[HSEsol] Mg5Cd24GeSe30 in C2: theoretical band gap with spin-orbit coupling = 1.03 eV, density = 5.27 g/cm³, energy above competing phases = 23 meV/atom
[r²SCANh] Pb8RhTi15O39F in Cm: theoretical band gap with spin-orbit coupling = 3.13 eV, density = 6.18 g/cm³, energy above competing phases = 55 meV/atom
[HSE06 hybrid DFT] Ag3Zn8AuSc4O16 in P-3m1: theoretical band gap with spin-orbit coupling = 2.61 eV
[r²SCANh] Li4Pr4OsMo7O32 in P1 (remark: 4f levels left out): theoretical band gap with spin-orbit coupling = 1.66 eV
[B3LYP] Rh16(BO3)15(NO3) in R3: theoretical band gap with spin-orbit coupling = 2.73 eV, density = 5.84 g/cm³, energy above competing phases = 34 meV/atom
[HSE06 hybrid DFT] RuC16S7F48 in Cm: theoretical band gap with spin-orbit coupling = 2.91 eV
[B3LYP] TlCu16Al15Te16S16 in P1: theoretical band gap with spin-orbit coupling = 1.91 eV, density = 4.50 g/cm³, energy above competing phases = 59 meV/atom
[HSEsol] Mg7Be15In2Te24 in P1: theoretical band gap with spin-orbit coupling = 0.85 eV, density = 4.83 g/cm³, energy above competing phases = 87 meV/atom